First-principles data

Compound; Space group; System; Method; Result
Ba2SnTiO6; Fm-3m; neutral Sn-on-Ti antisite, 40-atom cell; DFT-r2SCAN; "mean outward NN displacement Δr around the defect 0.053 Å; largest displacement of a host atom 0.053 Å"
InSrP; Pnma; (100)-oriented surface, 14.8 Å film; DFT-r2SCAN; electron work function 4.05 eV
SnRhTa4; I422; -; DFT-r2SCAN; cell volume per atom 18.2 Å³ per atom
CdCoMnSi; P4mm; -; DFT (LDA); computed electronic band gap 0.00 eV